r2SCAN+rVV10 gives Pb substituting for Pt in A15 V3Pt (Pm-3n) (1 in 8) a substitutional energy of 2.78 eV.

HSE06 predicts that the point defect Cd_{Ag} in Sc5Co2Ag (Fmmm, no. 69) (1/4 substitution) has a substitutional energy of 0.12 eV.

r2SCAN+D3(BJ)-ATM predicts that the point defect Ag_{Au} in MgScPtAu (F-43m, no. 216) (1/16 substitution) has a substitutional energy of 0.86 eV.

PBEsol gives the point defect In_{Ga} in Ti4NiGaN2 (P-6m2, no. 187) (1/4 substitution) a substitutional energy of 0.71 eV.

HSE06 predicts that O substituting for N in La3NTe3 (C2/m) (1 in 4) (remark: doubtful: it includes the strain energy of another functional's geometry) has a substitutional energy of -2.40 eV.

LDA gives the point defect Ge_{Si} (site 1 of 3) in Co2MoSi3 (R3m, no. 160) (1/12 substitution) (remark: doubtful: it includes the strain energy of another functional's geometry) a substitutional energy of 0.57 eV.

WC predicts that the point defect W_{Mo} in Rb3NaMo2O8 (P-3m1, no. 164) (1/6 substitution) (remark: doubtful: it includes the strain energy of another functional's geometry) has a substitutional energy of -0.57 eV.

MACE-MPA-0 (machine-learned potential) predicts that Se substituting for O (site 4 of 4) in SnAl4O7 (Pmn21) (1 in 28) has a substitutional energy of 5.16 eV.

optB88-vdW predicts that the point defect Sn_{Pd} in pyrite-type palladium dinitride (1/16 substitution) (remark: doubtful: it includes the strain energy of another functional's geometry) has a substitutional energy of 1.01 eV.

r2SCAN+rVV10 gives the point defect B_{Al} in Ga3AlN2P2 (Amm2, no. 38) (1/4 substitution) a substitutional energy of 2.39 eV.

r2SCAN+D3(BJ) gives the point defect C_{N} (site 4 of 4) in Ti5VN3 (Cmmm, no. 65) (1/12 substitution) a substitutional energy of 2.09 eV.

PET-OMat-S (machine-learned potential) predicts that Nb substituting for U in U3As4 (I-43d) (1 in 12) has a substitutional energy of 1.19 eV.

MACE-MPA-0 (machine-learned potential) predicts that Au substituting for Si in A15 Nb3Si (Pm-3n) (1 in 8) has a substitutional energy of 1.19 eV.

r²SCAN predicts that the point defect Pt_{Au} (10-fold site) in Au2Cu2Sn (I4mm, no. 107) (1/10 substitution) has a substitutional energy of -0.38 eV.

rMS-RPBEl gives the point defect C_{O} in Zr2O (P-3m1, no. 164) (1/9 substitution) (remark: doubtful: it includes the strain energy of another functional's geometry) a substitutional energy of 2.79 eV.

r²SCAN gives the point defect Si_{N} (next to 3 In and 3 Sc) in ordered Sc0.5In0.5N (C2/c, no. 15) (1/16 substitution) a substitutional energy of 6.08 eV.

PBEsol predicts that the point defect Hf_{Zr} in Zr3Zn3N (Fd-3m, no. 227) (1/12 substitution) has a substitutional energy of 0.13 eV.

HSE06 predicts that the point defect Sn_{Al} (3-fold site) in BaSr4InAl5 (P-6m2, no. 187) (1/20 substitution) (remark: doubtful: it includes the strain energy of another functional's geometry) has a substitutional energy of -0.84 eV.

r2SCAN+D3(BJ) gives the point defect Cl_{Se} (site 2 of 4) in HfSnS2Se2 (P3m1, no. 156) (1/16 substitution) a substitutional energy of -0.63 eV.

rev-vdW-DF2 predicts that the point defect Se_{S} (next to 3 Co and 1 S) in Co3CuS8 (R-3, no. 148) (1/16 substitution) (remark: doubtful: it includes the strain energy of another functional's geometry) has a substitutional energy of 0.44 eV.

HSE06 gives the point defect Ag_{Bi} in Au5CuBi (P4/mmm, no. 123) (1/4 substitution) (remark: doubtful) a substitutional energy of 0.09 eV.

PBEsol gives the point defect Cd_{Ga} in TiIrZnGa (F-43m, no. 216) (1/8 substitution) a substitutional energy of 1.04 eV.

r2SCAN+D3(BJ) predicts that B substituting for Se (site 3 of 3) in ZrSe3 (P21/m) (1 in 24) (remark: doubtful: it includes the strain energy of another functional's geometry) has a substitutional energy of 4.26 eV.

HSE06 gives Ag substituting for Pd in YPdAl5 (P4/mmm) (1 in 4) a substitutional energy of 2.79 eV.

PBEsol predicts that Ta substituting for Ti in TiMo3 (Fm-3m) (1 in 8) has a substitutional energy of 0.01 eV.

HSE06 predicts that the point defect Na_{Zn} in LiNbO3-type zinc metatitanate (1/8 substitution) (remark: doubtful: it includes the strain energy of another functional's geometry) has a substitutional energy of 2.28 eV.

WC predicts that Ta substituting for Hf in HfGe2 (P3212) (1 in 9) (remark: doubtful: it includes the strain energy of another functional's geometry) has a substitutional energy of 0.59 eV.

PBEsol gives the point defect Sn_{P} (site 8 of 8) in gamma-manganese tetraphosphide (1/32 substitution) a substitutional energy of 2.36 eV.

PBEsol gives the point defect Sb_{Te} in K3TaSeTe3 (R3m, no. 160) (1/12 substitution) a substitutional energy of 2.05 eV.

PBEsol gives Te substituting for Se in Bi2O2Se (I4/mmm) (1 in 5) a substitutional energy of 0.51 eV.

SevenNet-0 (machine-learned potential) predicts that the point defect Ag_{Ca} (4-fold site) in Ca3SnF2 (Cmcm, no. 63) (1/12 substitution) has a substitutional energy of 2.00 eV.

LDA predicts that As substituting for Te in Cu2CdGeSe2Te2 (Fmm2) (1 in 8) has a substitutional energy of 0.50 eV.